First-principles data

| Compound | Symmetry | Theory | Result |
|---|---|---|---|
| Cs2Cd2BrCl5 | Cm, No. 8 | r2SCAN | ε_s 7.7 |
| K2NaRhI4Br2 | C2/m, No. 12 | LDA | E_f -1.30 eV/atom |